Computed values

Task: estimate the DFT-LDA result for substitutional phosphorus on the carbon site (site 3 of 3) in trigonal titanium vanadium aluminum carbide (Ti$_3$VAl$_2$C$_2$) (P-3m1, no. 164) (25% P-doped).
Answer: density of states within about 0.4 eV of the Fermi energy 0.521 states/eV per atom

Q: What does r²SCAN give for Tl2CrFCl3 (Immm)?
A: The max. atomic spin moment m$_s$ is 3.273 μ_B, the density of states within about 0.4 eV of the Fermi energy is 0.116 states/eV per atom and the DOS spin polarization near E$_F$ is 96.91 %.

Q: What does r2SCAN+D3(BJ)-ATM give for substitutional gallium on the tin site in orthorhombic CdSnO$_3$ (on 1 of 8 sublattice sites)?
A: The total spin magnetic moment of the cell is 0.998 μ_B and the max. atomic spin moment m$_s$ is 0.126 μ_B.

Q: What does PBEsol+DMFT give for neutral selenium on the silver site in rhombohedral silver cobalt tin selenide (Ag$_2$CoSn$_3$Se$_8$) (R-3m, no. 166) (28 atoms/cell)?
A: The long-time d-shell moment in the paramagnet (maximum over sites) is 0.299 μ_B and the max. instantaneous d moment is 1.421 μ_B.